Calculated properties

MoTe$_{2}$, 2D slab, uniaxial strain of +3% in the sheet plane, transverse to the shortest primitive vector | PBEsol | conduction band minimum below the vacuum level: 3.82 eV
HfSnS$_{2}$Se$_{2}$, 2D slab, biaxial strain ε$_{∥}$ = +1.6% | PBE | conduction band minimum below the vacuum level: 6.20 eV
SnGeBi$_{4}$Te$_{8}$, 2D slab, +2% uniaxial strain along the shortest lattice vector | WC | conduction band minimum below the vacuum level: 4.47 eV
SnGeS2, sheet | LDA | conduction band minimum below the vacuum level: 4.14 eV
WMoSe$_{4}$, 2D slab | HSE03 | conduction band minimum below the vacuum level: 3.73 eV